cubic carbon [Fd-3m], complex formed by a substitutional nitrogen impurity and a substitutional sulfur impurity, charge +2, spin 1/2, about C3v symmetry, nucleus: C with 1 N at 1.49 Å and 3 C at 1.52 to 1.56 Å, 1.49 Å from the atom with the most spin, mean of 3 alike
functional: HSE
isotropic ¹³C hyperfine coupling constant: -6.50 MHz
¹³C anisotropic hyperfine parameter b (A∥ = a + 2b): 1.04 MHz
spin density integrated over the atom's Voronoi cell: -0.006 electrons
atomic s spin population ρ<sub>s</sub> (PAW sphere): -0.001 electrons
N<sub>p</sub>↑ − N<sub>p</sub>↓ in the atom's PAW sphere: -0.010 electrons

4H-SiC [P63mc], Tc on Si's site, 4H polytype, charge +1, spin 1, on the quasi-cubic site of Si, about C3v symmetry, nucleus: C with 3 Si at 1.89 to 1.91 Å and 1 Tc at 1.97 Å, 1.97 Å from the atom with the most spin, mean of 3 alike
functional: HSE
isotropic ¹³C hyperfine coupling constant: -12.5 MHz
¹³C anisotropic hyperfine parameter b (A∥ = a + 2b): -1.27 MHz
spin density integrated over the atom's Voronoi cell: 0.025 electrons
atomic s spin population ρ<sub>s</sub> (PAW sphere): -0.004 electrons
N<sub>p</sub>↑ − N<sub>p</sub>↓ in the atom's PAW sphere: -0.007 electrons